Task: estimate the LDA result for the (010) surface plane of Ba2Au6AgZn intermetallic [C2/m, monoclinic] (film thickness 6.9 Å).
Answer: electron work function 4.06 eV

When USi2 (phase not stated) is measured, the work function is 3 eV (thermionic emission).
Task: estimate the PBEsol+SOC result for the (11-20) surface of β-USi2 [P6/mmm] (10.0 Å film) (remark: doubtful).
Answer: electron work function 3.88 eV

Task: estimate the GGA-PBEsol result for a nanosheet of ZrNbSe4 (zirconium niobium selenide).
Answer: electron work function 5.05 eV

Task: estimate the TASK result for the (010) surface plane of Mg3Ga2Al intermetallic [Ibam, orthorhombic] (film thickness 21.3 Å) (remark: doubtful).
Answer: electron work function 3.04 eV

Task: estimate the HSE result for the (11-20) surface plane of As1 Au1 N2 Ti4 [P-6m2, hexagonal] (film thickness 7.7 Å).
Answer: electron work function 3.66 eV

Q: What does GGA-PBEsol give for the (001) surface of VPtB [Cmcm] (7.3 Å film)?
A: The electron work function is 4.61 eV.

Task: estimate the r²SCAN+SOC result for the (110) surface plane of BaCa2Mg intermetallic [P4/mmm, tetragonal] (film thickness 11.1 Å).
Answer: electron work function 2.61 eV

Task: estimate the r²SCAN+D3(BJ)-ATM result for the (010) surface plane of SnPtO4 (tin platinum oxide) [Cmmm, orthorhombic] (film thickness 6.6 Å) (remark: doubtful).
Answer: electron work function 6.41 eV

Task: estimate the HSE result for the (11-20) surface plane of CaYCu2Ge2 (calcium yttrium copper germanide) [P-3m1, trigonal] (film thickness 6.3 Å).
Answer: electron work function 4.13 eV

Task: estimate the WC result for the (100) surface of InAl4PSb4 [I-4] (4.8 Å film).
Answer: electron work function 4.71 eV

Task: estimate the r²SCAN result for the (100) surface plane of CoPt2Ni intermetallic [I4/mmm, tetragonal] (film thickness 3.8 Å).
Answer: electron work function 5.19 eV

Task: estimate the HSE result for the (110) surface of Ag3Cu2 [I4/mmm] (5.9 Å film).
Answer: electron work function 4.24 eV